crystal, symmetry, theory, remark, formation energy [eV per atom], observed
ScBi2S4, R-3m, BEEF-vdW, doubtful: it includes the strain energy of another functional's geometry, -0.79, -
TaB2, R-3m, PET-OMat-S (machine-learned potential), -, -0.60, TaB2 (P6/mmm): formation enthalpy -0.7231 eV/atom (298 K)
tetragonal SmNi₂Sb₂, I4/mmm, SevenNet-0 (machine-learned potential), not the ground state, -0.58, -
trigonal Sn₃S₄Te₂, P3̄m1, rev-vdW-DF2, -, -0.31, -
rhombohedral Hg₂Cd₃SSe₄, R3m, PET-MAD-S 1.6 (machine-learned potential), -, -0.56, -
monoclinic Zr₂Co₂Cu, C2/c, SOGGA11, doubtful: it includes the strain energy of another functional's geometry, -0.28, -
cubic Rb₂PdH₆, Fm3̄m, DFT-PBEsol, -, -0.29, -
monoclinic Zr₅NbC₅, C2/m, PET-OMAD-S (machine-learned potential), -, -0.85, -
orthorhombic Cs₂MgSi, Cmcm, SOGGA, -, 0.08, -
cubic Au₆BBi₂, Fm3̄m, LAK, -, 0.28, -
rhombohedral La₆MoO₁₂, R3̄, WC, doubtful: it includes the strain energy of another functional's geometry, -3.33, -
hexagonal Ti₂RuC, P6₃/mmc, DFT-r2SCAN, -, -0.69, -